DFT results

crystal & symmetry & system & method & m$_e$* [mₑ] \\
\hline
ZrTiO4 & I41/amd & +1.5% biaxial strain in the (100) plane, other dimensions held & DFT-PBE & 1.27 \\
LaYAl2O6 & R32 & +1.2% uniaxial strain along [0001] & vdW-DF-cx & 1.28 \\
orthorhombic TlBiBr$_4$ & No. 65 & - & revPBE & 0.39 \\
monoclinic HfZrGe$_2$O$_8$ & No. 3 & [010], [001] shear strain component = +1.12% & DFT-PBEsol & 0.47 \\